First-principles data

wurtzite GaN, tantalum at the gallium position (TaGa), charge +1, spin 1/2, about Cs symmetry, nucleus: Ga with 4 N at 1.94 to 1.98 Å, 3.31 Å from the atom with the most spin
functional: DD-PBE0 on HSE06 geometries
e²qQ/h for ⁶⁹Ga: 8.42 MHz
local spin population from Voronoi analysis: 0.017 electrons